First-principles data

Crystal, Case, Method, Remark, Segregation energy from substitutional solution in bulk ruthenium (negative when the solute is bound) [eV]
Ni at the Σ7 (0001) twist grain boundary in hcp Ru, "substituting on the most open Ru site, one solute atom per 1.33 nm²", DFT (r2SCAN), this method missed its lab check, -0.38